Calculated properties

HSE06 predicts that a N_O center in anatase titanium(IV) oxide in I4₁/amd, tetragonal (total magnetic moment 1 μB for q = +2 and 0 μB for q = +1, metastable configuration at q = +1) (remark: one charge is never the lowest (negative U); it has rearranged away from the named sites; a lower electronic state was found; the host also self-traps holes; such energies were too low in their lab check) has an E_em^vert (h⁺ capture, initial q = +1) of 1.51 eV.
optB88-vdW//rev-vdW-DF2 gives MoBr₄* on Si-terminated tetragonal MoSi₂(112) with H* preadsorbed at 7.3 nm⁻² (periodic surface cell of 1.24 square nanometres) (remark: the same calculation in rev-vdW-DF2 missed its lab check on clean surfaces; the surface itself rearranges; the layer rearranges into a higher form than its reference, and a lower one may exist; it may split as it lands) a coverage-induced change in adsorption energy from the clean surface (positive if weaker) of 1.23 eV.
r2SCAN+rVV10 gives an AbC-AbC-stacked parallel CaI₂ bilayer (stacking order: bottom → top, anions: uppercase) (remark: not checked against measurements) a valence-band maximum (VBM) at Γ vs. vacuum above the slab of -7.004 eV, a layer-resolved VBM weight (layer 1, numbered bottom to top) of 50 %, a layer-resolved VBM weight (layer 2, numbered bottom to top) of 50 %, a conduction band edge at M with respect to the vacuum level above the slab of -2.766 eV, a projected weight of the lowest-energy conduction band state on layer 1 from the bottom of 50 % and a projected weight of the lowest-energy conduction band state on layer 2 from the bottom of 50 %.
LAK on r2SCAN geometries gives an O atom (bonded to 3 In; 1.81 Å from the defect) at interstitial H (charge +1; as a hydroxyl; nearest metals Zn at 2.4 Å, In at 2.6 Å, In at 2.8 Å, In at 2.9 Å and In at 3.0 Å) in amorphous In-Zn oxide (In:Zn = 2:1) (remark: such values missed their lab check; a learned potential made the glass; the structure isn't a minimum in HSE06) an oxygen-17 quadrupolar coupling C_Q of 4.52 MHz.
r2SCAN molecular dynamics gives one impact of a neutral 50 eV Ar atom on Br-Si(100)(2×1) with one Si-Br bond on each dimer atom (55° from the surface normal, b = 1.80 Å from Br (2.1 Å above the top) and b = 1.84 Å from Br (2.1 Å above the top), T_slab = 0 K, depth below the uppermost host atom, negative above) (remark: one trajectory, not a mean) an E_kin,proj(t = 26 fs) of 46.81 eV, an E_kin,proj(t = 30.4 fs) of 42.75 eV, an E_kin,proj(t = 77.1 fs) of 38.77 eV, an E_kin,proj(t = 104.2 fs) of 18.69 eV, an E_kin,proj(t = 133.9 fs) of 13.17 eV and an E_kin,proj(t = 224.8 fs) of 13.81 eV.
G0W0@ωB97X-D3(BJ)//ωB97X-D3(BJ) gives gaseous ReCl5 (name: rhenium pentachloride) (remark: not checked against measurements) an electron binding energy of occupied level 13, numbered downward from the highest with degenerate levels taken together of 15.5 eV, an electron binding energy of occupied level 14, numbered downward from the highest with degenerate levels taken together of 24.5 eV, an electron binding energy of occupied level 15, numbered downward from the highest with degenerate levels taken together of 24.9 eV, an electron binding energy of occupied level 16, numbered downward from the highest with degenerate levels taken together of 25.9 eV and an electron binding energy of occupied level 17, numbered downward from the highest with degenerate levels taken together of 26.4 eV.
rev-vdW-DF2 gives PtF₄ on the (111) surface of platinum (remark: this method missed its lab check on binding energies) a harmonic free energy of adsorption at 10 Pa and 200 °C of -1.44 eV, a harmonic free energy of adsorption at 10 Pa and 300 °C of -1.19 eV and a harmonic free energy of adsorption at 10 Pa and 400 °C of -0.93 eV.
r2SCAN ΔSCF gives the V_S–V_Zn complex in zinc-blende ZnS (charge -2, atom: Zn with 3 S at 2.44 to 2.47 Å and 2 Zn at 2.82 Å, 1.8 Å from the defect) (remark: such values missed their lab check, which had only other elements) a Zn 2p binding energy shift with respect to the pristine bulk of -0.63 eV, an initial-state Zn 2p binding-energy shift with respect to the pristine crystal of -0.55 eV and a final-state contribution to the Zn 2p core-level shift relative to the perfect crystal of -0.08 eV.
r2SCAN on HSE06 geometries predicts that the Ga_In–Fᵢ complex in bixbyite diindium trioxide in Ia3̄, cubic (charge 0, spin 1/2, on the In site with 6 O at a mean 2.18 Å, about C1 symmetry, nucleus: O with 1 Ga at 1.95 Å and 2 In at 2.24 to 2.32 Å, with the most spin) (remark: in a test radical the isotropic part was over 25% off the all-electron value) has a ¹⁷O A_iso of -100 MHz and an axial component of the ¹⁷O hyperfine tensor, (A∥ − A_iso)/2 of -120 MHz.
DD-PBE0 on HSE06 geometries gives the Nb_Hf–Si_Hf complex in monoclinic hafnium(IV) oxide (charge -1, spin 1, about C1 symmetry, nucleus: Nb with 7 O at 2.10 to 2.31 Å, part of the defect and with the most spin) (remark: transition-metal guests' couplings missed their lab check; the orbital term is left out, and may be large) a dipolar ⁹³Nb hyperfine coupling T (A∥ = A_iso + 2T) of -22.5 MHz.
transition-state theory on r2SCAN+rVV10 gives the reaction Si-O + HCl → Si-Cl + H-O of one molecule with one Si-O bond in amorphous SiO2 of low density (at one 1.62 Å bond picked for a low transition state, with the attacked Si bonded to 4 O, and the leaving O to 2 Si at an angle of 123° to the bond) (remark: not checked against measurements; the glass is a bond-switching model; the attacked bond doesn't fully break; no tunnelling or back reaction) a log₁₀(k_0/s⁻¹) at 900 °C, with the zero-point term absorbed into the prefactor k_0 of 11.6.
LAK on r2SCAN geometries predicts that an O atom (bonded to 2 Ga and 1 Zn at 1.82 to 1.99 Å) (the higher in coupling of 2 such) in amorphous GaZnO_x (Ga/Zn = 5/1) (pristine structure from quench run 3) (remark: such values missed their lab check; a learned potential made the glass) has an oxygen-17 quadrupolar coupling C_Q of 5.90 MHz.